Computed values

* tetraarsenic triselenide (R$\bar{3}$m, #166), silicon on the arsenic site (SiAs) (3-fold site), 1 out of 28: r2SCAN+D3(BJ) (remark: doubtful: it includes the strain energy of another functional's geometry) substitution energy 0.58 eV
* Pb4SeS2 (C2/m): HISS DOS near E$_F$ (about ±0.4 eV) 0.279 states/eV per atom
* B4 zinc monoxide, tellurium on the zinc site (TeZn), 1 out of 18: DD-r2SCANH computed energy gap between occupied and unoccupied states 2.014 eV
* SnCrO$_2$ (R$\bar{3}$m, #166), nitrogen on the oxygen site (NO), 1 out of 14: r2SCAN+rVV10 (remark: doubtful) total spin moment per cell 20.82 μB
* Y5Ge2O12 (C2/m), S substituting for O (site 3 of 4), 1 in 24: DFT (PBEsol) substitution energy 1.57 eV
* Pd$_3$HfSc$_2$Ge$_3$ (Amm2, #38), (1 1 0) facet, 7.3-Å-thick slab: DFT (PBEsol) DOS near E$_F$ (about ±0.2 eV) 0.588 states/eV per atom
* Zn$_2$Rh$_4$HfSi (P4/mmm, #123), gallium on the silicon site (GaSi), 1 out of 4: HSE12 DOS near E$_F$ (about ±0.4 eV) 0.149 states/eV per atom
* La2BiSbTe2 (P-4m2), Mn substituting for Bi, 1 in 4: HSE06 hybrid DFT (remark: doubtful: the moment doesn't fit the electron count, so bands are partly filled on this k-mesh) computed energy gap between occupied and unoccupied states 0.000 eV, total spin moment per cell 5.007 μB, maximum spin magnetic moment on a single atom 4.718 μB